First-principles data

1. α-quartz SiO2(0001) with 9.7 F per nm², recoil ejection of SiF2 from the surface, centre-of-mass kick of 17.83 eV on SiF₂ along the outward normal, anchored by 2 Si-O bonds, Si 1.29 Å under the highest atom, 1.44 nm² cell, 0 K, one trajectory, fragment defined as the kicked atoms plus attached ligands, excluding any that came off: r2SCAN molecular dynamics (remark: may be off, as the trajectory didn't conserve energy well) spin moment integrated in the departing fragment's atomic spheres at 235.35 fs 0.00 μ_B, spin moment integrated in the departing fragment's atomic spheres at 295.35 fs 0.00 μ_B, spin moment integrated in the departing fragment's atomic spheres at 361.56 fs 0.00 μ_B
2. elementary step SiI₃CH₂CHCH₂* → SiI₂CH₂CHCH₂* + I* at the Co/Si-terminated (110) surface of CoSi₂: harmonic transition-state theory on r2SCAN+rVV10//rev-vdW-DF2 (remark: the same calculation in rev-vdW-DF2 missed its lab check on barriers) log10 of the rate constant of the forward reaction in s⁻¹ at 200 °C 7.2, log10 of the rate constant of the forward reaction in s⁻¹ at 300 °C 8.2, log10 of the rate constant of the forward reaction in s⁻¹ at 400 °C 8.9, log10 k_b (s⁻¹ per site, unit coverages) at 300 °C -8.2, log10 of the reaction probability per gas-surface collision at 300 °C 0.0
3. zinc-blende GaP (space group F-43m), interstitial Ga, net spin 1 μB at charge 0 and 0 μB at charge -1: r2SCAN (remark: one charge is never the lowest (negative U); from an extrapolated curve; such barriers missed their lab check, and real ones can be far lower) classical e⁻ capture barrier (CCD curve crossing, q_initial = 0) 0.04 eV
4. hydroxylated m-HfO₂(1̄11) with 2.3 terminal OH, 2.3 bridging OH and 2.3 H₂O per nm², Xe atom (no bond to the surface) of reacted XeF2 (split into Xe (with no bond to the surface) and 2 × F (on Hf)), adsorption density 0.76 nm⁻²: r2SCAN ΔSCF on r2SCAN+rVV10 geometries (remark: its lab check passed, but had no case like this; other products may be lower) Xe 3d5/2 binding energy (referenced to the vacuum level of the adsorbate-free surface, calibrated to one measured line) 675.59 eV
5. hexafluoroacetylacetone (enol) adsorbed on fluorinated anatase TiO2(101), with 5.2 terminal F and 5.2 bridging F per nm², 0.86 intact molecules per nm²: ωB97M-V//r2SCAN+rVV10 (remark: not checked against measurements) E_slab+ads − E_slab − E_ads,free -0.54 eV
6. formation of NH₂* and H* from NH₃* on the Mo(321) slab with Cp preadsorbed at a surface density of 2.4 nm⁻², supercell area of 1.67 nm²: harmonic transition-state theory on rev-vdW-DF2 (remark: this method missed its lab check on clean surfaces' barriers; the layer has a lower arrangement that the search missed) log10 of the rate constant of the forward reaction in s⁻¹ at 200 °C 7.3, log10 of the rate constant of the forward reaction in s⁻¹ at 300 °C 8.2, log10 of the rate constant of the forward reaction in s⁻¹ at 400 °C 8.9
7. Si at the Ir(111)/TiN(001) coincidence interface, one solute per 1.02 nm² of interface, lattice-matched at 16:11 surface cells with a 4.3° twist, mismatch strain of 3.6% and 0.3% taken up by TiN: r2SCAN (remark: not checked against measurements; an idealized interface, with no sites tried inside the TiN) E_seg,FS (solute, bulk Ir substitutional site to TiN fracture surface, negative if bound) 1.15 eV
8. uncovered (111) face of platinum, surface Pt atom (bonded to 9 Pt, and to Cl and Mo of the adsorbate; 0.1 Å above the adsorbate-free surface's top heavy atom) beside intact adsorbed MoO2Cl2, adsorption density 0.94 nm⁻²: r2SCAN on r2SCAN+rVV10 geometries (remark: partly dissociated, with a bond stretched by over 18%) Bader charge on Pt in the ground state -0.03 e, Bader atomic charge q(Pt) in the core-hole final state, hole charge counted 0.04 e
9. BaO:Mg (rock salt, 1 Mg_Ba in 16 f.u.), equilibrium R3m lattice, pseudocubic axes a, b, c from shortest to longest: LDA (remark: the same calculation in r2SCAN+rVV10 missed its lab check; the cell is polar, so this may be a frozen ferroelectric's response) a-axis soft-mode frequency 116 cm-1, soft-mode frequency ω_s in the b direction 116 cm-1, soft TO mode frequency for E ∥ c 116 cm-1, soft-mode fraction of the ionic dielectric constant along a 0.46, soft-mode dielectric strength normalised to the sum over all polar phonons (E ∥ b) 0.46, Δε_soft/ε_ion along c 0.46
10. near-interface V_O, SiO₂ on the polar faces of GaN, Ga-face (0001) GaN/a-SiO₂ interface 1, 2.5 Å into the SiO₂: HISS (remark: one site in one model; the defect moves or rebonds away from this site; the same calculation in HSE06 missed its lab check) +2/0 trap level above the GaN valence band edge 2.12 eV
11. niobium trialuminide (NbAl₃) (space group No. 139), Be diffusion via vacancies, occupying the Al lattice site, associated with a missing Al atom: r2SCAN Q_Bader(Be), lowest-energy state 0.28 e, local magnetic moment on Be in the most stable configuration 0 μ_B, defect relaxation volume in the ground state -6.9 Å³, nearest beryllium-niobium separation in the lowest-energy state 2.67 Å, nearest beryllium-aluminum separation in the lowest-energy state 2.81 Å
12. reaction Si2H6* → 2 SiH3* on Si-terminated tetragonal WSi2(112) precovered with 9.6 CO per nm², supercell area of 1.24 nm²: optB88-vdW//rev-vdW-DF2 (remark: the same calculation in rev-vdW-DF2 missed its lab check on clean surfaces' barriers; the layer has a lower arrangement that the search missed; the saddle has no imaginary mode on a rigid slab; the surface itself rearranges; counts from the reactant's rearranged layer; the top may be too high, as its layer is in a higher form than the reactant's; the search may have missed a lower arrangement of the layer; may include a further rebuilding of the surface; the layer is metastable; DFT didn't follow the whole path) apparent activation energy relative to the gas-phase reactant 1.05 eV, E_TS(covered) − E_TS(clean), both relative to the gas phase 0.86 eV
13. amorphous Ga-Zn oxide (Ga:Zn = 5:1), O atom (bonded to 2 Ga and 1 Zn; 2.99 Å from the defect) at an O vacancy holding one H (charge -1; as H on metal; the missing O was bonded to 3 Ga; nearest metals Ga at 1.9 Å, Ga at 2.0 Å, Ga at 2.5 Å, Ga at 2.9 Å and Zn at 3.0 Å): HSE06 on r2SCAN geometries (remark: such values missed their lab check; a learned potential made the glass; metals trap two of the electrons; includes a lasting rearrangement of the glass; the sign means little, as η is near 1) C_Q(¹⁷O) 4.77 MHz
14. Al/F co-doped SrZrO₃ perovskite (1 Al replacing Zr and 1 F replacing O per 8 f.u.), stress-free P1 structure, lowest-energy arrangement identified: PBEsol (remark: not checked against measurements) wavenumber of the lowest-lying optic mode at the Brillouin-zone centre (40-atom cell, no LO–TO splitting) 65 cm-1, ω_max(Γ) (optical modes, 40-atom cell, no LO-TO splitting) 793 cm-1
15. gallium interstitial in amorphous WSi₂, inserted into the largest voids, then relaxed, average over sites: r2SCAN (remark: a learned potential made the glass) electrons lost by Ga at the lowest-barrier hop's transition state (Bader analysis) 0.20 e, Bader atomic volume of Ga at the saddle point of the lowest-barrier jump 13.8 Å³, on-site magnetic moment of gallium at the saddle point of the lowest-activation-energy hop 0 μ_B, nearest-neighbor distance of Ga at the saddle point of the lowest-barrier hop 2.43 Å
16. α-AlF₃(112̄0), reaction Al* + 3 F* + 2 C2H6(g) → Al vacancy + AlF(C2H5)2(g) + 2 HF(g) at a top Al atom (originally bonded to 5 F), 1.39 nm² supercell: HSE06-D3(BJ)//r2SCAN+rVV10 (remark: r2SCAN+rVV10 missed its lab check on which materials etch) total reaction energy per atom removed 7.65 eV
17. amorphous 2:1:3 indium-gallium-zinc oxide, Zn atom (bonded to 4 O; 2.44 Å from the defect) at interstitial H (charge -1; as H on metal; nearest metals In at 1.8 Å, Zn at 2.4 Å, Zn at 2.5 Å, In at 2.8 Å and Zn at 3.0 Å): r2SCAN (remark: such values missed their lab check; a learned potential made the glass; usually not the lowest form at this charge) electric quadrupole interaction constant C_Q(⁶⁷Zn) 26.6 MHz, asymmetry parameter η of the electric field gradient tensor 0.78
18. bare β-Ga2O3(010), etch step *OH + *OH → *O + H2O(g) (H2O forming from OH and a neighbouring OH; once the site has reacted with 2 HF), 1.37 nm² cell: rev-vdW-DF2//r2SCAN+rVV10 (remark: not checked against measurements; other bonds change too; the initial surface may have a lower form; the surface is metastable, as it has a lower form) reaction energy (to the separated products, at the best site found) 2.29 eV
19. hydrogenated amorphous SiC with 42 atomic percent hydrogen (simulated as Si₄₀C₄₄H₆₀), reaction Si-H + H2S → Si-SH + H2 of one molecule with one Si-H bond, one 1.48 Å bond chosen as representative, whose attacked Si has 1 H, 1 C and 2 Si neighbours and whose leaving H has 1 Si: r2SCAN on r2SCAN+rVV10 geometries (remark: the same calculation in r2SCAN+rVV10 missed its lab check on reaction energies; the glass is a bond-switching model) overall reaction energy from the separated molecule and glass to the reacted glass and gaseous by-product (negative if exothermic) 0.64 eV
20. In-Ga-O in the amorphous phase (In:Ga at. ratio 3:1), O atom (bonded to 4 In at 2.03 to 2.28 Å), defect-free, melt-quenched sample 7: LAK on r2SCAN geometries (remark: such values missed their lab check; a learned potential made the glass; the sign means little, as η is near 1) C_Q(¹⁷O) -1.32 MHz
21. gas-phase protolysis TaH3Cp2 + CH3SH → TaH3(CH3S)Cp + CpH: transition-state theory with Eckart tunneling on PBE0-D3(BJ)//ωB97X-D3(BJ) (remark: the same calculation in ωB97M-V missed its lab check on rates; part of the path wasn't followed, so the barrier may be higher) log10 rate constant (cm3 molecule-1 s-1, 100 °C, high-P limit) -35.5, log10 rate constant (cm3 molecule-1 s-1, 200 °C, high-P limit) -31.0, log10 rate constant (cm3 molecule-1 s-1, 300 °C, high-P limit) -28.0, log10 rate constant (cm3 molecule-1 s-1, 400 °C, high-P limit) -25.9
22. Y,H-codoped t-Hf₀.₅Zr₀.₅O₂ (P42/nmc) with 6.25% Y on the cation sublattice and 3.12% H on the anion sublattice, zero stress, one Hf₁₅Zr₁₅Y₂O₆₂H₂ special quasirandom structure (SQS): r2SCAN (remark: not checked against measurements; the tetragonal cell is distorted, and is tetragonal only on average) average ion-clamped dielectric constant ε_∞ 4.86
23. formation of solid Ni₂Si via 2 Ni(CH₂CHCH₂)₂(g) + 3 SiH₂Cl₂(g) → Ni₂Si(s) + 2 SiHCl₃(g) + 4 CH₃CHCH₂(g): ωB97M-V with measured sublimation enthalpies and rev-vdW-DF2's formation energy of the solid (remark: this method missed its lab check) reaction enthalpy ΔH at T = 298 K -6.47 eV
24. gaseous GeMe2(NH2)2, name: diaminodimethylgermane: binary-encounter-Bethe (BEB) theory on G0W0 levels//ωB97X-D3(BJ) (remark: not checked against measurements) electron energy at the peak of the ionisation cross section 71 eV
25. one V atom on a substrate-free 1T-HfSe₂ single layer with an isolated Se vacancy in the upper atomic plane of Se: rev-vdW-DF2 on r2SCAN+rVV10 geometries (remark: not checked against measurements; may not be converged) out-of-plane diffusion barrier across the sheet from the top side, from the landing site 1.25 eV, E_b(bottom→top) through the sheet, referenced to the landing site 1.85 eV
26. Nb3B4 (space group Immm), (111) top surface, current in that plane and perpendicular to [1-10], single crystal with fully diffuse surfaces: r2SCAN + a Boltzmann size-effect model (remark: not checked against measurements; its bulk resistivity comes from a calculation that missed its lab check) resistivity of a 5 nm wide square wire at 295 K 35.2 uOhm cm, resistivity of a 10 nm wide square wire at 295 K 23.1 uOhm cm, resistivity of a 20 nm wide square wire at 295 K 16.9 uOhm cm
27. aqueous cleavage of the Si-O bond of SiF-O at a corner of the cube Si8O12, whose other corners bear H (a cluster model of SiO2) by acid hydrolysis with H3O⁺, microsolvated by 3 extra waters, 1 mol/L etchant, associative route: LC-ωPBE-D3(BJ)/SMD//B3LYP-D4 (remark: this method missed its lab check; the change with temperature is unreliable; probably too high, as the hydronium must stay beside the bond) log10 k (Eyring, per bond, k in s⁻¹, 80 °C, 1 M etchant) -4.6, log10 k (Eyring, per bond, k in s⁻¹, 160 °C, 1 M etchant) -3.4
28. GaAlAs2 (P-4m2) with C on 3.12% of the Ga sites (3.4×10²⁰ cm⁻³), ordered alloy, periodic array of neutral dopants, at the undoped r2SCAN lattice, no spin-orbit coupling: r2SCAN (remark: not checked against measurements) undoped-host Γ-valley offset E_Γ − E_c 0.074 eV, conduction valley shift (E_Γ − E_c)_doped − (E_Γ − E_c)_undoped 0.003 eV, undoped-host energy of the Γ–M conduction valley 0.94 of the way from Γ toward M, measured from the CBM 0.304 eV, doping-induced change in the separation from the CB minimum of the conduction valley at 0.94 along Γ→M -0.048 eV
29. gas-phase dissociation Hnacnac → CH3NHCCHC(CH3)NCH3 + CH3, parent molecule: N,N'-dimethyl-2,4-pentanediimine (enamine): CCSD(T)//ωB97X-D3(BJ) (remark: not checked against measurements) BDE at 0 K 4.27 eV
30. single Ag interstitial in H-free a-SiOC containing 9% C, charge -1, Fermi level at the gap centre, ⟨lowest-energy site⟩ averaged over the simulation cells: r2SCAN (remark: not checked against measurements; the glass is a bond-switching model) solution energy relative to bulk Ag 2.76 eV, formation energy with μ_Ag set to the energy of an isolated Ag atom -0.11 eV
31. single Ru adatom on Si(100)-(2×1), with one OH and one H on each dimer, and every OH on the same side of the row, with any surface reaction taken into account: HSE06+D3(BJ)//r2SCAN+rVV10 (remark: the same calculation in r2SCAN+rVV10 missed its lab check; may include a change of the surface itself; an atom lies within the surface; it reacts with the surface, and a lower structure may well be missing) adatom adsorption energy vs. free atom, sign chosen so that positive means bound 5.04 eV
32. amorphous CaMgSi2O6, reaction Si-O + NH3 → Si-NH2 + H-O of one molecule with one Si-O bond, at one 1.65 Å bond picked for a low product, with the attacked Si bonded to 4 O, and the leaving O to 1 Si and 2 Mg at angles of 113° and 125° to the bond: PBE0-D3(BJ) on r2SCAN+rVV10 geometries (remark: not checked against measurements; a learned potential made the glass; other bonds change too; the search is unsure in glasses with a metal) E(pre-reaction complex) − E(empty glass) − E(free molecule) -0.14 eV